Computed values

rev-vdW-DF2 predicts that Al(CH3CH(CH2)CH3)Cl* → Al(CH3CH(CH2)CH3)* + Cl* on Al-terminated Al3Ti(110) has an Al-Cl bond length in the transition state (breaking bond) of 3.29 Å, a rigid-slab imaginary frequency at the first-order saddle point, given as a positive number of 48 cm-1, a q_ads(TS), net Bader charge of -0.84 e and a zero-point vibrational energy correction to the forward reaction barrier of 0.00 eV.

ωB97X-D3(BJ) gives gaseous GeH3(OiPr)⁻ (doublet, anion of: isopropoxygermane) (remark: the ion is at best metastable) a zero-point vibrational energy (ZPVE) of 3.186 eV.

harmonic transition-state theory on r2SCAN+rVV10//rev-vdW-DF2 gives the reaction CH3NH* → CH3N* + H* on Ru(0001) (remark: the same calculation in rev-vdW-DF2 missed its lab check on barriers) a log10 k_fwd (s⁻¹) at 200 °C of 7.6, a log10 k_fwd (s⁻¹) at 300 °C of 8.6, a log10 k_fwd (s⁻¹) at 400 °C of 9.3 and a 300 °C reverse rate constant per site at unit coverages, log10(k/s⁻¹) of -0.5.

ωB97X-D3(BJ) predicts that gaseous CrI2⁻ (sextet, anion of: chromium diiodide) has a zero-point vibrational energy (ZPVE) of 0.032 eV.

B3LYP-D4/C-PCM gives silicon–bromine bond cleavage by HF in aqueous media on a halogen-etched silicon surface modeled as a SiH2(SiH3)–Br cluster (with 3 extra explicit water molecules and 1 M etchant, via an associative route) (remark: this method missed its lab check; rough, as its top isn't a saddle) a rise in G at 25 °C evaluated between the same two points as the ωB97M-V barrier of 25.4 kJ/mol.

rev-vdW-DF2 gives a parallel GaS homobilayer undergoing a sliding-induced stacking transition from AbbA BccB to AbbA CaaC (stacking listed bottom to top, anions in uppercase) (remark: not checked against measurements) a fixed lattice constant (a = a_monolayer) of 3.600 Å, a change in electrostatic potential difference across the slab (vacuum above minus vacuum below) of 32.9 mV, a switchable 2D polarization (half the absolute change in out-of-plane dipole moment per unit area) of 0.146 pC/m, a monolayer C11^2D of 85.2 N/m and a monolayer C12^2D of 19.5 N/m.

transition-state theory on r2SCAN-D4//PBE0-D3(BJ) predicts that the gas-phase reaction BMe2(nBu) → BHMe2 + C4H8 (C4H8: 1-butene) (remark: not checked against measurements; the saddle lies below the separated products) has a log10 of the first-order rate coefficient at the high-pressure limit, in s⁻¹, at 200 °C of -2.6, a log10 of the first-order rate coefficient at the high-pressure limit, in s⁻¹, at 300 °C of 0.0 and a log10 of the first-order rate coefficient at the high-pressure limit, in s⁻¹, at 400 °C of 1.9.

r2SCAN-D4//ωB97X-D3(BJ) gives gas-phase negative ion formation via e⁻ + SiCl2BrI → SiCl2I⁻ + Br (remark: not checked against measurements) a 0 K thermochemical threshold energy of 0.84 eV.

RPBE//rev-vdW-DF2 predicts that the reaction 2 Co(tmeda)Cl2(g) + SiHCl3(g) + 3 H2(g) → Co2Si(s) + 2 tmeda(g) + 7 HCl(g) (tmeda: tetramethylethylenediamine) (remark: this method missed its lab check, putting depositions too far uphill) has a ΔEel for the reaction of 1.93 eV, a free energy change of the reaction at 200 °C, 1 bar of each gas of -0.27 eV, a free energy change of the reaction at 300 °C, 1 bar of each gas of -0.69 eV and a free energy change of the reaction at 400 °C, 1 bar of each gas of -1.11 eV.

HSE06 on r2SCAN geometries gives an In atom (bonded to 4 O; to 5 O without the defect; 2.50 Å from the defect) at an O vacancy (charge 0; the missing O was bonded to 1 In, 1 Ga and 2 Zn; nearest metals Ga at 1.4 Å, Zn at 1.4 Å, In at 2.5 Å, Zn at 2.7 Å and Zn at 3.4 Å) in amorphous In-Ga-Zn-O (In:Ga:Zn = 1:3:2) (remark: such values missed their lab check, which had only other elements; a learned potential made the glass) a ¹¹⁵In nuclear quadrupole coupling constant (C_Q) of -234 MHz.

r2SCAN+rVV10 gives the reaction InI* + 2 F* → In vacancy + InF2I(g) at a top In atom (originally bonded to 3 O and 3 F) on fluorinated bixbyite In2O3(111), with 3.4 F per nm² (1.78 nm² cell) (remark: not checked against measurements) an energy cost of releasing the etch product from the surface into the gas phase of 6.22 eV.

r2SCAN on r2SCAN+rVV10 geometries gives a surface Hf atom (bonded to 4 O, and to C of the adsorbate; 0.8 Å below the adsorbate-free surface's top heavy atom) beside reacted AlMe3 (split into C2H6Al (on Hf and O) and CH3 (on Hf)) on clean m-HfO2(001) (adsorbed at an areal density of 0.95/nm²) (remark: the surface is metastable, as it has a lower form; other products may be lower) a Bader charge on Hf in the ground state of 2.50 e and a QTAIM charge of Hf in the presence of the core hole, including the hole's charge of 2.59 e.